compound, symmetry, system, method, remark, result
PtSSe, P2_1/m, -, r²SCAN+rVV10, -, exfoliation energy per unit area 21.4 meV/Å²; per-atom exfoliation energy 82 meV per atom; ionisation energy I of the free-standing layer 6.20 eV
wurtzite aluminum nitride, P6_3mc, H_i, HSE, -, metastable (0/+) donor level above the valence band 4.07 eV; metastable (0/+) donor level below the conduction band 1.53 eV; metastable (−/0) acceptor level above the valence band 2.39 eV; metastable (−/0) acceptor level below the conduction band 3.20 eV
arsenic triselenide, Pnma, "V_As, 4c site (0.05, 0.25, 0.17), most favorable growth conditions for this defect", r²SCAN+rVV10 with HSE06 band edges, "The perfect crystal gains by a distortion that a defect or a carrier set off in another calculation, so it is probably unstable at 0 K, and these numbers are for the undistorted form", formation energy at the VBM for charge state +1 0.20 eV; formation energy at the VBM for charge state -1 1.68 eV; formation energy at the VBM for charge state -2 2.50 eV; formation energy at the VBM for charge state -3 2.56 eV
Ba2La2NiO12Te2(10-17), R-3, "terminated by a half-occupied layer of O, with O beneath", r²SCAN+U, -, energy of filled surface states above the top of the valence band 0.48 eV; E_CBM − ESS (lowest unoccupied surface state) 0.67 eV; tensile surface stress τ averaged over in-plane directions 1.2 N/m
MnNaO4Rb2(10-1), P2_1/m, "Rb-terminated, with O beneath", r²SCAN+U, -, energy of filled surface states above the top of the valence band 0.10 eV; tensile surface stress τ averaged over in-plane directions 0.3 N/m
manganese metasilicate(110), Pbcn, "O-terminated, with Mn beneath", r²SCAN+U, -, "surface relaxation Δz of the outer O atoms (relative to the slab center, outward positive) -0.01 angstrom"
BRbS3, P2_1/c, "O_S, 4e Wyckoff site, (x, y, z) = (0.06, 0.7, 0.87)", r²SCAN with HSE06 band edges, further charges may be stable, (0/+) donor level above the valence band 0.49 eV; (0/+) donor level below the conduction band 2.98 eV
Y6AuS5, C2/m, "(001) surface, ending in half a plane of Y over 3 S and, on the other side, ending in half a plane of Y over AuS2", r²SCAN, -, surface energy averaged over both terminations 1.35 J m⁻²; tensile surface stress averaged over both faces and all in-plane directions 0.2 N/m
B2Ba2MgO6, R-3m, V_Ba, r²SCAN with HSE06 band edges, further charges may be stable, full width at half maximum of the emission band at 300 K for electron capture at charge -1 0.74 eV
BiCCaFO4, Pcca, "F_O, 4d site at (0.25, 0, 0.0)", HSE, "The perfect crystal gains by a distortion that a defect or a carrier set off in another calculation, so it is probably unstable at 0 K, and these numbers are for the undistorted form", (−/+) transition level above the valence band 3.70 eV; (−/+) transition level below the conduction band 0.33 eV
monoclinic hafnium oxide, P2_1/c, Sc_Hf-Y_Hf, HSE, -, (2−/0) transition level above the valence band 1.16 eV; (2−/0) transition level below the conduction band 4.52 eV
orthorhombic barium germanate, -, -, r²SCAN, -, volume 17.1 Å3/atom
BeSe2Zn(010), Cm, "BeSe2Zn-terminated, with BeSe2Zn beneath, from the bulk band edges", r²SCAN, -, conduction band minimum below the vacuum level 2.93 eV
SeSiTh(001), I4/mmm, "Se-terminated, with Th beneath", r²SCAN, -, specific surface energy 0.34 J m⁻²
selenium dioxide(110), P4_2/mbc, "terminated by a half-occupied layer of O, with a half-occupied layer of Se, a half-occupied layer of O, a half-occupied layer of Se, 2 O, a half-occupied layer of O and Se beneath", r²SCAN+rVV10, -, energy of filled surface states above the top of the valence band 0.22 eV; tensile surface stress τ averaged over in-plane directions -0.2 N/m
CdZnTe (Cd fraction 0.886), F-43m, disordered solid solution, r²SCAN+rVV10, -, average Cd–Te nearest-neighbor distance 2.82 angstrom; average Zn–Te nearest-neighbor distance 2.66 angstrom
Fe5Si3, Im-3m, "(100) surface, ending in half a plane of Fe over FeSi3", r²SCAN, -, local magnetic moment of the topmost Fe atoms 2.74 Bohr magnetons
B4WY(100), Pbam, "terminated by B (out of YWB), with B, YW (out of YWB), B, B, B, B, YWB, B, B, YWB and B beneath, from the bulk band edges", r²SCAN, -, ionization energy 4.42 eV
F5LiTi, C2/c, "O_F, 4e Wyckoff site, (x, y, z) = (0, 0.93, 0.25)", r²SCAN with HSE06 band edges, further charges may be stable, number of unpaired spins in charge state +2 1; number of unpaired spins in charge state +1 0.00; number of unpaired spins in charge state 0 1; number of unpaired spins in charge state -1 0.00
ilmenite-type CuVO3, R-3, Dy on Cu's site, r²SCAN with HSE06 band edges, further charges may be stable; 4f levels left out, (+/2+) double donor level above the valence band 1.37 eV; (+/2+) double donor level below the conduction band 0.09 eV; (0/+) donor level above the valence band 1.43 eV; (0/+) donor level below the conduction band 0.02 eV
BrHK2O, P2_1/m, K_i, r²SCAN with HSE06 band edges, -, (0/+) donor level above the valence band 4.99 eV; (0/+) donor level below the conduction band 0.18 eV
rock-salt titanium carbide, Fm-3m, dilute Nb_Ti, r²SCAN, with a chemical potential of -1.96 eV for the replaced atom, E_sol relative to the pure solute element -1.70 eV
Ta12NbO33, C2, "(110) surface, ending in half a plane of O over 2 O and O", r²SCAN, -, work function Φ 7.34 eV
NbWMo2B4, Amm2, "(100) surface, ending in MoB over WB", r²SCAN, -, work function Φ 4.27 eV
NaBH4, P42/nmc, "Ge on B's site, in equilibrium with the phases into which the crystal would decompose", r²SCAN with HSE06 band edges, -, formation energy at the VBM for charge state +1 -1.20 eV; formation energy at the VBM for charge state 0 3.97 eV; formation energy at the VBM for charge state -1 8.89 eV
Ag2GeS4Sn(120), Pmn2_1, "Sn-terminated, with AgS2 and S beneath, from the bulk band edges", r²SCAN, -, ionization energy 5.50 eV
wolframite-type scandium niobate, P2/c, Sc_Nb, r²SCAN with HSE06 band edges, further charges may be stable, full width at half maximum of the emission band at 300 K for electron capture at charge -1 0.67 eV
magnesium cyanamide, R-3m, N_i, HSE, -, (0/+) donor level above the valence band 0.21 eV; (0/+) donor level below the conduction band 4.87 eV; (−/0) acceptor level above the valence band 2.49 eV; (−/0) acceptor level below the conduction band 2.59 eV; (3−/−) transition level above the valence band 3.85 eV; (3−/−) transition level below the conduction band 1.23 eV
MgO6PdPt2, Cmmm, "F_O, 4j site at (0, 0.15, 0.5)", r²SCAN with HSE06 band edges, further charges may be stable, emission linewidth at 300 K for hole capture by the 0 charge state 0.44 eV
MgAgAs-type hafnium nickel tin, -, "V_Hf, at the defect's most favorable μ limit", r²SCAN with HSE06 band edges, further charges may be stable, energy of defect formation with the Fermi level at the gap centre 3.07 eV
P10Si7Sr, P1, Si_i, DD-RSH-CAM, further charges may be stable, (+/2+) double donor level above the valence band 1.28 eV; (+/2+) double donor level below the conduction band 0.08 eV; (0/+) donor level above the valence band 1.34 eV; (0/+) donor level below the conduction band 0.02 eV
antiperovskite InLa3N(100), -, "La2N-terminated, with LaIn beneath", r²SCAN+rVV10, -, work function Φ 2.81 eV